BaAu3In3 (Pmmn) by r2SCAN+D3(BJ)-ATM → formation energy per atom -0.58 eV/atom
tetragonal scheelite BiVO4 by TPSS (remark: doubtful: it includes the strain energy of another functional's geometry) → formation energy per atom -1.94 eV/atom
ordered AlP0.2As0.2Sb0.6 (R3m, #160) by DFT (r2SCAN) → formation energy per atom -0.37 eV/atom
Ag2 F4 O2 Ru1 (C2/m, #12) by SCAN+rVV10 → formation energy per atom -1.30 eV/atom
Sc8BiSbTe6 (Fmm2) by hybrid DFT (HSE06) → formation energy per atom -1.27 eV/atom
ordered W0.5Mo0.5S0.5Se1.5 (P2_1/m, #11) by PET-OMat-S+D3(BJ) (machine-learned potential) → formation energy per atom -0.71 eV/atom
As1 In2 S6 Sb1 Se2 (P1, #1) by PET-OMAD-S (machine-learned potential) → formation energy per atom -0.19 eV/atom
Hf1 Ta1 Te6 Zr1 (Cm, #8) by SevenNet-0 (machine-learned potential) (remark: doubtful: it includes the strain energy of another functional's geometry) → formation energy per atom -0.69 eV/atom
Hf2 Pd1 S6 (P-1, #2) by MS1 (remark: doubtful: it includes the strain energy of another functional's geometry) → formation energy per atom -1.04 eV/atom
Br6 Pb6 S1 Se2 (C2/m, #12) by MACE-MPA-0 (machine-learned potential) (remark: doubtful: it includes the strain energy of another functional's geometry) → formation energy per atom -0.85 eV/atom
Ag2 In1 O4 Sc1 (P-3m1, #164) by DFT-PBEsol → formation energy per atom -1.69 eV/atom
Al1 Rb1 Se2 (Ama2, #40) by hybrid DFT (HSE06) → formation energy per atom -1.29 eV/atom
Pt1 Ti2 V1 (Ama2, #40) by DFT-PBEsol → formation energy per atom -0.62 eV/atom
ZnGeSbP (I212121) by PET-OMat-S (machine-learned potential) → formation energy per atom -0.05 eV/atom
Pd5 Pt1 Si1 Y2 (Cm, #8) by DFT-PBEsol → formation energy per atom -0.95 eV/atom
ordered SrCuSb0.75As0.25 (I4mm, #107) by DFT (r2SCAN) → formation energy per atom -0.75 eV/atom
Ni1 O3 Pt1 (R-3, #148) by r2SCAN+rVV10 (remark: not the ground state; doubtful: it includes the strain energy of another functional's geometry) → formation energy per atom -0.88 eV/atom
Tl3In2I5 (C2/m) by DFT-PBEsol → formation energy per atom -0.66 eV/atom
RbMnO2 (P-1) by hybrid DFT (HSE06) (remark: not the ground state) → formation energy per atom -1.77 eV/atom
Ni5GeS2 (I4/mmm) by hybrid DFT (HSE06) (remark: doubtful: it includes the strain energy of another functional's geometry) → formation energy per atom -0.35 eV/atom
TiPdIn (P63/mmc) by PET-OMAD-S (machine-learned potential) → formation energy per atom -0.49 eV/atom
monoclinic MgWO4 by LAK (remark: doubtful: it includes the strain energy of another functional's geometry) → formation energy per atom -2.73 eV/atom; vs lab value: formation enthalpy -345.2 kcal/mol (298 K)
KSr2RuO5 (Immm) by DFT (r2SCAN) (remark: not the ground state) → formation energy per atom -2.18 eV/atom
Hf1 S1 Te1 (P3m1, #156) by MACE-MPA-0 (machine-learned potential) (remark: doubtful: it includes the strain energy of another functional's geometry) → formation energy per atom -1.21 eV/atom